| compound | symmetry | theory | remark | highest optical phonon frequency at Γ [1/cm] |
|---|---|---|---|---|
| Pd₅Ni₂ | I4/mmm | MEAM (force field) | without LO-TO splitting | 262 |
| NiAgBi₂ | P-3m1 | DFT (LDA) | without LO-TO splitting | 184 |
| BaCuGe₃ | I4mm | PET-OMat-S (machine-learned potential) | without LO-TO splitting | 194 |
| Cd2ZnSeTe2 | Cmc21 | Stillinger-Weber (force field) | without LO-TO splitting | 307 |